Simulation summary

ZrVMoSi6 (P2); DFT-PBEsol; distance from molybdenum to the closest atom in its first coordination shell 2.533 Å; largest Mo–ligand distance in the first coordination shell 2.763 Å
GeO2 (C2); DFT-PBEsol (remark: doubtful); mean nearest-neighbor separation 1.766 Å; a-axis lattice constant 7.857 Å; mean distance d_avg of the 4 nearest atoms from the Ge site 1.771 Å
AlB7P8 (Imm2); PBE+D3(BJ); density of states within about 0.4 eV of the Fermi energy 0.052 states/eV per atom
Ti3NbO8 (Immm); DFT-PBEsol (remark: doubtful); density of states within about 0.4 eV of the Fermi energy 0.357 states/eV per atom
ordered PtGe0.25Si0.75 (Cmc21), (001) biaxial strain, ε = -1%; DFT (r2SCAN); largest Pt–ligand distance in the first coordination shell 2.996 Å; out-of-plane strain ε⊥ for the (001) orientation 1.006 %
RbKCd2F6 (Fm-3m); DFT-PBE; modulus of rigidity (Hill average) 21.72 GPa; VRH-averaged elastic modulus E 57.56 GPa; elastic constant C11 102.5 GPa; elastic constant C12 31.05 GPa; elastic constant C44 15.38 GPa
Ge3SeTe2 (C2/m), pressure: 3 GPa; DFT-PBEsol; mean atomic volume 23.1 Å³ per atom
PtNiAl3 (P3m1), +1.6% axial strain in the [1-100] direction; DFT (r2SCAN); density of states within about 0.2 eV of the Fermi energy 0.198 states/eV per atom